HSE06 hybrid DFT run on Rb2Al6Ge2Sb3As (Pm) finished: total magnetic moment per atom = 0.00 μ_B/atom